Calculated properties

## Ac4 N2 S1 Te2 (space group C2/m)
r²SCAN+rVV10 shifted to the HSE06 gap results
refractive index at 589 nm (along c): 2.84
refractive index at 589 nm (perpendicular to the bc plane): 2.97
refractive index at 589 nm (along b): 3.07

## Br1 Eu1 O3 Se1 (space group Pnma)
r²SCAN shifted to the HSE06 gap results
refractive index at 589 nm (along a): 2.47
refractive index at 589 nm (along b): 2.16
refractive index at 589 nm (along c): 2.60

## Br2 H2 Th1 (space group R-3m)
r²SCAN+rVV10 shifted to the HSE06 gap results
refractive index at 589 nm (across c): 2.31
refractive index at 589 nm (along c): 2.21

## At1 Br1 In1 (space group Cm)
r²SCAN+rVV10 shifted to the HSE06 gap results
refractive index at 589 nm (at 25° from c): 2.21
refractive index at 589 nm (at 14° from a): 2.44
refractive index at 589 nm (along b): 2.68

## Ag2 Ba1 S2 Se2 Si1 (space group C2)
r²SCAN+rVV10 shifted to the HSE06 gap results
refractive index at 589 nm (along b): 2.53
refractive index at 589 nm (nearly perpendicular to the bc plane): 2.67
refractive index at 589 nm (at 5° from c): 2.70

## ordered Hg0.5Cd0.5S (space group Pmn2_1)
r²SCAN+rVV10 shifted to the HSE06 gap results
refractive index at 589 nm (along a): 2.64
refractive index at 589 nm (along b): 2.63
refractive index at 589 nm (along c): 2.68

## Mn1 Na2 O6 Pd2 (space group C2/m)
r²SCAN+U shifted to the HSE06 gap results
refractive index at 589 nm (at 16° from a): 1.70
refractive index at 589 nm (at 34° from c): 2.12
refractive index at 589 nm (at 3° from b): 2.99

## anorpiment (diarsenic trisulfide) (space group P-1)
r²SCAN+rVV10 shifted to the HSE06 gap results
refractive index at 589 nm (nearly perpendicular to the ab plane): 2.62
refractive index at 589 nm (at 6° from b): 2.81
refractive index at 589 nm (at 6° from a): 2.85

## Bi2 Cs2 Ga1 Rb1 (space group Ibam)
r²SCAN shifted to the HSE06 gap+SOC results
refractive index at 589 nm (along a): 2.83
refractive index at 589 nm (along b): 2.73
refractive index at 589 nm (along c): 3.13

## Br1 H1 I1 Pu1 (space group R3m)
r²SCAN+rVV10 shifted to the HSE06 gap results
refractive index at 589 nm (across c): 2.20
refractive index at 589 nm (along c): 2.11

## La1 Te6 Y3 (space group P2_1/m)
r²SCAN+rVV10 shifted to the HSE06 gap results
refractive index at 589 nm (along b): 3.44
refractive index at 589 nm (nearly perpendicular to the ab plane): 3.47
refractive index at 589 nm (at 8° from a): 3.50

## Sm(SeO3)Cl (space group Pnma)
r²SCAN shifted to the HSE06 gap results
refractive index at 589 nm (along a): 1.76
refractive index at 589 nm (along b): 1.80
refractive index at 589 nm (along c): 1.86

## SrP2O6 (space group P-1)
r²SCAN shifted to the HSE06 gap results
refractive index at 589 nm (at 55° from b): 1.56
refractive index at 589 nm (at 37° from c): 1.58
refractive index at 589 nm (at 22° from a): 1.59

## Fe2 Si3 (space group Pbcn)
r²SCAN shifted to the HSE06 gap results
refractive index at 589 nm (along a): 6.09
refractive index at 589 nm (along b): 6.71
refractive index at 589 nm (along c): 5.20

## Li1 Lu1 O8 W2 (space group P2/c)
r²SCAN shifted to the HSE06 gap results
refractive index at 589 nm (along b): 2.10
refractive index at 589 nm (nearly perpendicular to the bc plane): 2.14
refractive index at 589 nm (at 5° from c): 2.21

## Bi1 Se3 Sr1 (space group C2/m)
r²SCAN+rVV10 shifted to the HSE06 gap results
refractive index at 589 nm (perpendicular to the bc plane): 3.78
refractive index at 589 nm (along b): 4.97
refractive index at 589 nm (along c): 4.50

## O6 Se2 Ti1 (space group P2_1/c)
r²SCAN shifted to the HSE06 gap results
refractive index at 589 nm (at 7° from c): 1.97
refractive index at 589 nm (along b): 2.15
refractive index at 589 nm (nearly perpendicular to the bc plane): 2.18

## Au1 Br3 Rb1 (space group C2/m)
r²SCAN+rVV10 shifted to the HSE06 gap results
refractive index at 589 nm (along b): 1.30
refractive index at 589 nm (at 6° from c): 1.87
refractive index at 589 nm (nearly perpendicular to the bc plane): 2.24

## Al1 Bi1 Te3 (space group P2_1/m)
r²SCAN+rVV10 shifted to the HSE06 gap results
refractive index at 589 nm (at 30° from c): 3.75
refractive index at 589 nm (along b): 4.56
refractive index at 589 nm (at 32° from a): 4.85

## Bi3 La1 S6 (space group P2_1/m)
r²SCAN+rVV10 shifted to the HSE06 gap results
refractive index at 589 nm (nearly perpendicular to the ab plane): 3.48
refractive index at 589 nm (along b): 3.55
refractive index at 589 nm (at 3° from a): 3.59

## C8H8ClNO2 (space group P2_1)
r²SCAN+rVV10 shifted to the HSE06 gap results
refractive index at 589 nm (at 18° from a): 1.59
refractive index at 589 nm (along b): 1.94
refractive index at 589 nm (at 11° from c): 2.02

## Mo5 O8 Sn1 (space group P2_1/c)
r²SCAN+U shifted to the HSE06 gap results
refractive index at 589 nm (at 7° from c): 2.81
refractive index at 589 nm (along b): 3.00
refractive index at 589 nm (nearly perpendicular to the bc plane): 3.09

## Li2 O3 Po1 (space group Cmme)
r²SCAN shifted to the HSE06 gap+SOC results
refractive index at 589 nm (along a): 2.24
refractive index at 589 nm (along b): 1.92
refractive index at 589 nm (along c): 1.81

## Ca2NAt (space group P63/mmc)
r²SCAN shifted to the HSE06 gap results
refractive index at 589 nm (across c): 2.54
refractive index at 589 nm (along c): 2.61